Computed values

At the r²SCAN+U+rVV10 level, NaInTiCl₆ (P312, No. 149) shows an atomic volume of 27 Å³ per atom.
At the r²SCAN level, Ce₂BiCuS₅ (Pnma, No. 62) shows an atomic volume of 22 Å³ per atom.
At the r²SCAN level, K₂IrTa₃O₁₂ (R3̄m, No. 166) shows an atomic volume of 16 Å³ per atom.
According to r²SCAN+rVV10, Rb4InGe3Br12 (Im-3m) has an atomic volume of 33 Å³ per atom.
According to r²SCAN+rVV10, RbKZn2Sb2 (P-3m1) has an atomic volume of 32 Å³ per atom.
According to r²SCAN+U+rVV10, CsMgNiCl₆ (C2, No. 5) has an atomic volume of 29 Å³ per atom.
At the r²SCAN level, Pd2CuGa (Fm-3m) shows an atomic volume of 14 Å³ per atom.
According to r²SCAN, Nb₆Mo₅Pt (Immm, No. 71) has an atomic volume of 17 Å³ per atom.